* Y-Au-Al compound YAu8Al2 in C2/m, No. 12: r2SCAN meta-GGA average interband ε₂ between 800 and 2500 nm 47
* Zr2Ni3Si4 in Cmce: r2SCAN meta-GGA average interband ε₂ between 800 and 2500 nm 33
* tungsten aluminum germanide WAlGe in P3212, No. 153: r2SCAN meta-GGA average interband ε₂ between 800 and 2500 nm 13
* zirconium gold germanide Zr2AuGe2 in P4/mbm, No. 127: r2SCAN meta-GGA average interband ε₂ between 800 and 2500 nm 25
* HfAlSi in Cmcm: r2SCAN meta-GGA average interband ε₂ between 800 and 2500 nm 21
* barium strontium copper silicide BaSrCuSi3 in Fmmm, No. 69: r2SCAN meta-GGA average interband ε₂ between 800 and 2500 nm 13
* CaAgSn2 in Cmcm: r2SCAN meta-GGA average interband ε₂ between 800 and 2500 nm 17
* Nb5Ru4Si4 in I4/m: r2SCAN meta-GGA average interband ε₂ between 800 and 2500 nm 43